Calculated properties

Task: estimate the r2SCAN on HSE06 geometries result for C_N–O_i in beta-silicon nitride (charge 0, spin 1/2, on the N site with 3 Si at a mean 1.74 Å, about Cs symmetry, nucleus: N with 3 Si at 1.73 to 1.75 Å, 3.38 Å from the atom with the most spin, mean of 2 alike) (remark: in a test radical the isotropic part was over 25% off the all-electron value).
Answer: isotropic ¹⁴N hfcc 5.99 MHz and nitrogen-14 anisotropic hyperfine parameter (A∥ − a)/2 1.07 MHz